First-principles data

[harmonic transition-state theory on optB88-vdW//rev-vdW-DF2] the reaction Si3H8* + Cl* → SiH3SiH2SiH2* + HCl* on Si-terminated HfSi(210) (axes b < c < a) (remark: the same calculation in rev-vdW-DF2 missed its lab check on barriers; an adsorbate has partly split; a reactant or product has no intact minimum): log10 of the forward rate constant in s⁻¹ (200 °C, per site at unit coverages) = -7.0, log10 of the forward rate constant in s⁻¹ (300 °C, per site at unit coverages) = -3.3, log10 of the forward rate constant in s⁻¹ (400 °C, per site at unit coverages) = -0.7